Simulation summary

formula	symmetry	system	method	ΔE<sub>f</sub> [eV per atom]
tetragonal Ba<sub>2</sub>Mg<sub>2</sub>TiN<sub>4</sub>	P4<sub>2</sub>/mcm, #132	-	r2SCAN+rVV10	-1.0
tetragonal CsRbAu<sub>2</sub>Cl<sub>6</sub>	I-4m2, #119	-	r2SCAN+rVV10	-1.3
monoclinic LiCu<sub>3</sub>S<sub>2</sub>	P2<sub>1</sub>, #4	-	r2SCAN	-0.5
monoclinic SrSiOS<sub>2</sub>	P2<sub>1</sub>, #4	-	r2SCAN	-2.1
trigonal CsRu(PO<sub>4</sub>)<sub>2</sub>	P-3m1, #164	-	r2SCAN	-1.9
Fe2P-type Pt<sub>2</sub>Ge	-	without spin polarization	PBE	-0.3
BaFeON	P21	-	PBE	-1.2
trigonal HfIr<sub>3</sub>Si<sub>2</sub>	P-3m1, #164	-	r2SCAN	-0.8